{"compound": "Li2CdSiSe4", "space_group": "#82", "system": "under uniaxial strain of -2.4% in the [100] direction, other dimensions fixed", "method": "PBEsol", "minimum optical phonon frequency ω_min at the Γ point (imaginary modes negative) [cm-1]": 49.57}
{"compound": "Ag2ScF5", "space_group": "#71", "system": "in the unit cell of Ag2AlF5", "method": "r2SCAN+D3(BJ)-ATM", "minimum optical phonon frequency ω_min at the Γ point (imaginary modes negative) [cm-1]": -176.6, "mean clamped-ion dielectric constant": 2.997, "directionally averaged long-wavelength refractive index": 1.731}
{"compound": "HgPAs", "space_group": "#160", "method": "PET-OMat-S (machine-learned potential)", "remark": "doubtful: it relaxed to a cell whose proportions differ from the given one's by over 8%", "minimum optical phonon frequency ω_min at the Γ point (imaginary modes negative) [cm-1]": 14.59}
{"compound": "Cu2CdSnSe3Te", "space_group": "#8", "system": "under biaxial strain of -0.5% in the (010) plane", "method": "PBEsol", "minimum optical phonon frequency ω_min at the Γ point (imaginary modes negative) [cm-1]": 43.33}
{"compound": "Zr3Pt4Sb4", "space_group": "#121", "method": "r2SCAN", "minimum optical phonon frequency ω_min at the Γ point (imaginary modes negative) [cm-1]": 92.02, "average lattice thermal conductivity at 300 K [W/m-K]": 7.973, "basal-plane (⊥ c) lattice thermal conductivity at T = 300 K [W/m-K]": 8.170, "phonon thermal conductivity along the c-axis at 300 K [W/m-K]": 7.578, "κl,avg (300 K, no isotope scattering) [W/m-K]": 8.052}
{"compound": "Ga2AlNP2", "space_group": "#44", "system": "under an applied pressure of 8 GPa", "method": "PBEsol", "minimum optical phonon frequency ω_min at the Γ point (imaginary modes negative) [cm-1]": 80.61, "average lattice thermal conductivity at 300 K [W/m-K]": 33.78, "κl,avg (300 K, no isotope scattering) [W/m-K]": 34.65}
{"compound": "RhIn2", "space_group": "#225", "system": "in the unit cell of AuIn2", "method": "PET-OMAD-S (machine-learned potential)", "minimum optical phonon frequency ω_min at the Γ point (imaginary modes negative) [cm-1]": 113.2}
{"compound": "AlZr2Ti", "space_group": "#123", "method": "PBEsol", "minimum optical phonon frequency ω_min at the Γ point (imaginary modes negative) [cm-1]": 123.8, "phonon-limited in-plane resistivity ρab at 300 K [uOhm cm]": 46.98, "phonon-limited resistivity along the c axis at 300 K [uOhm cm]": 63.77, "e-ph coupling constant": 1.093, "electron MFP at 300 K [nm]": 1.997}
{"compound": "RuNiSi2", "space_group": "#8", "method": "MACE-MPA-0 (machine-learned potential)", "minimum optical phonon frequency ω_min at the Γ point (imaginary modes negative) [cm-1]": 106.9}
{"compound": "Ru3Ni3Ge2Si", "space_group": "#189", "method": "MACE-MPA-0 (machine-learned potential)", "minimum optical phonon frequency ω_min at the Γ point (imaginary modes negative) [cm-1]": 104.9}
{"compound": "LiZrPdIn", "space_group": "#216", "method": "SevenNet-l3i5 (machine-learned potential)", "minimum optical phonon frequency ω_min at the Γ point (imaginary modes negative) [cm-1]": 129.7}
{"compound": "SrMoF6", "space_group": "#149", "method": "PET-OMat-S (machine-learned potential)", "minimum optical phonon frequency ω_min at the Γ point (imaginary modes negative) [cm-1]": 57.84}
{"compound": "TaFeRh2", "space_group": "#123", "system": "in the unit cell of TaRuRh2", "method": "HISS", "remark": "doubtful", "minimum optical phonon frequency ω_min at the Γ point (imaginary modes negative) [cm-1]": 92.86}
{"compound": "cubic BaFeO3", "space_group": "#221", "system": "under an applied pressure of 6 GPa", "method": "PBEsol", "minimum optical phonon frequency ω_min at the Γ point (imaginary modes negative) [cm-1]": 186.9}
{"compound": "InGaS2Se", "space_group": "#36", "system": "-1.5% [010] uniaxial strain", "method": "SevenNet-0+D3(BJ) (machine-learned potential)", "minimum optical phonon frequency ω_min at the Γ point (imaginary modes negative) [cm-1]": 29.79}
{"compound": "monoclinic indium orthovanadate", "space_group": "#12", "method": "PBEsol", "minimum optical phonon frequency ω_min at the Γ point (imaginary modes negative) [cm-1]": 40.66}